{"compound": "FeNiRh2", "space_group": "I-4m2", "method": "r²SCAN", "average interband dielectric loss factor ε″ over the 800–2500 nm band": 59}